DFT results

According to r2SCAN meta-GGA, a (100)-oriented intermetallic SmTiCo$_{11}$ surface [Imm2] has a surface energy of 2.27 J/m^2.
At the DFT (PBEsol) level, YHf2B6 [P6/mmm] shows a magnetization M of 0.00 μB per atom.
At the r²SCAN+rVV10 level, a (310)-oriented ordered MgTe$_{0.8}$S$_{0.2}$ surface [I$\bar{4}$] shows a surface energy of 0.58 J/m^2.
At the r2SCAN meta-GGA level, terbium palladium germanide (Tb$_{2}$Pd$_{5}$Ge$_{2}$) [P4/mmm] shows a bulk elastic modulus of 132 GPa.
At the r²SCANh level, lithium thallium zinc sulfide (LiTlZnS$_{2}$) [I$\bar{4}$m2] shows a theoretical minimum direct band gap of 2.69 eV, a ρ$_{calc}$ of 5.46 g/cc and an E$_{hull}$ (compound itself excluded from the hull) of 37 meV/atom.
At the r2SCAN meta-GGA level, Sc$_{3}$SbSe$_{2}$ [C2/c] shows a formation energy from the elements of -1.56 eV/atom.
According to r²SCAN+rVV10, As$_{16}$S$_{17}$ [P2] has a percentage area of the main crystallographic form in the equilibrium habit of 21 %.
According to r2SCAN meta-GGA, ScRhGe [Pnma] has an atomic volume of 16.6 A^3/atom.
As measured, Cu2Sb (P4/nmm) has a formation enthalpy of -2.74 kcal/mol (298 K). According to DFT (PBEsol), cuprostibite (dicopper antimonide) has a formation energy from the elements of 0.01 eV/atom.
At the r²SCAN+rVV10 level, Ag$_{8}$Cd$_{3}$Ge$_{4}$WTe$_{12}$Se$_{4}$ [Cm] shows a theoretical band gap of 0.00 eV.
At the DFT (PBEsol) level, XA-type CoFe$_{2}$Si shows a formation energy from the elements of -0.40 eV/atom.
At the r2SCAN meta-GGA level, magnesium gold germanide (Mg$_{5}$Au$_{4}$Ge) [C2/m] shows a formation energy from the elements of -0.49 eV/atom.
According to r2SCAN meta-GGA, the (10$\bar{1}$0) surface plane of aluminum tantalum nitride (AlTa$_{11}$N$_{12}$) [R32] has a work function Φ of 4.54 eV.
According to r2SCAN meta-GGA, intermetallic Cu$_{6}$ZnAl$_{3}$ [P2$_{1}$/m] has an atomic volume of 12.5 A^3/atom.
According to r2SCAN meta-GGA, RhPtBeZn [F-43m] has an atomic volume of 12.4 A^3/atom.
According to r2SCAN meta-GGA, intermetallic Ni$_{5}$Pt$_{6}$ [P1] has a magnetization M of 0.60 μB per atom.
According to r2SCAN meta-GGA, intermetallic Li$_{4}$EuIn [F$\bar{4}$3m] has a shear modulus G of 13 GPa and a Young's modulus E of 33 GPa.
At the r2SCAN meta-GGA level, the (112) surface plane of molybdenum beryllium boride (Mo$_{3}$Be$_{2}$B$_{2}$) [Immm] shows a work function Φ of 4.85 eV.
According to DFT-LDA, AlSbO3 [R3m] has an ionisation energy of a hydrogen-like donor of 16.6 meV, a donor Bohr radius of 21.9 Å, an E$_{b}$ (hydrogenic acceptor) of 125.1 meV, a hydrogenic acceptor radius of 3.0 Å and an effective static dielectric constant seen by a point charge of 19.8.
At the r2SCAN meta-GGA level, dilute-limit N incorporation in tantalum vanadium carbide (TaV$_{2}$C) [Cmcm] shows a ΔH$_{sol}$(N on C site) of -2.15 eV, a solution energy of N on the C site at saturation of 1.03 eV and a change in supercell volume on replacing one carbon atom with nitrogen of -1.1 Å3.
According to r²SCAN+rVV10, half-Heusler SnGaLi has a magnetization M of 0.00 μB per atom.
According to the study of a defect (r²SCAN, against HSE06's band edges), N$_\text{i}$ in copper mercury aluminum sulfide (CuHg$_{2}$AlS$_{4}$) [I$\bar{4}$] has a ΔH$_{f}$ of the defect at E$_{F}$ = E$_{VBM}$ + E$_{g}$/2 in its most favorable growth limit of 3.44 eV and an energy to form the interstitial from its elemental reservoir at a mid-gap Fermi level of 2.41 eV.
According to r2SCAN meta-GGA, yttrium manganese silicide (Y$_{2}$MnSi$_{2}$) [C2/m] has a bulk elastic modulus of 88 GPa.
At the r2SCAN meta-GGA level, the (10$\bar{1}$1) surface plane of iron gallium nitride (FeGa$_{35}$N$_{36}$) [P3m1] shows a surface energy of 2.72 J/m^2.
According to rev-vdW-DF2, calcium monohydride (CaH) [P4/nmm] has a particle elongation (Gibbs–Wulff construction) of 1, a degree of flatness of the equilibrium particle shape of 1.03, a mean specific surface energy of the Wulff polyhedron of 0.55 J/m^2 and an energy of formation for a particle 5 nanometres in size of -0.368 eV/atom.
According to HSE06 hybrid DFT, lanthanum bismuth telluride (LaBi$_{3}$Te$_{6}$) [P2$_{1}$/m] has a theoretical band gap of 1.12 eV.
According to HSE06 hybrid DFT, zinc tantalum oxide (Zn$_{4}$Ta$_{2}$O$_{9}$) [P$\bar{3}$c1] has a formation energy from the elements of -2.17 eV/atom.
At the derived from HSE06, and from the study of self-trapping (r²SCAN, with the carrier's self-interaction removed), with any spin-orbit correction level, orthorhombic potassium thiocyanate shows a theoretical band gap (including any spin-orbit correction) minus the self-trapped hole level depth of 4.29 eV.
According to PBE0, ordered Ba$_{3.75}$Ca$_{0.25}$OF$_{6}$ [Cm] has a magnetization M of 0.00 μB per atom.
According to r2SCAN meta-GGA, a neutral In vacancy in InSn2Br5 [I4/mcm] (In-rich) has an E$_{form}$ of 1.99 eV.
At the DFT (PBEsol) level, a (0001)-oriented Zr$_{2}$CSe MAX phase surface [P6$_{3}$/mmc] shows a work function Φ of 5.04 eV.
At the r²SCAN+rVV10 level, GaAlO2 [R-3m] shows a shear modulus G of 135 GPa and a Young's modulus E of 325 GPa.